First-principles data

Calculations on the cesium lead bromide CsPbBr3 [R-3c] ((0001) biaxial strain, ε = +1.5%) with HSE06 yield a strain perpendicular to the (0001) plane of -1.960 %.

Calculations on CsK2InCl6 [R-3] with vdW-DF3-opt1 yield a formation energy per atom of -1.84 eV/atom.

With r2SCAN, we obtain for SrCaMg4Zn2Sn2 [Amm2] an electronic DOS in a window of about ±0.2 eV centered on the Fermi energy of 0.354 states/eV per atom.

Calculations on hexagonal CdS (uniaxially strained by +1.5% along [1-100]) with r2SCAN yield a strain energy E_s of 0.767 meV atom⁻¹ and a uniaxial normal stress (compression negative) of 0.740 GPa.